PbSb2O6 (lead metaantimonate) [P-31m, trigonal], (11-20) biaxial strain, ε = +0.5% / r²SCAN0 / calculated minimum vertical band gap 4.693 eV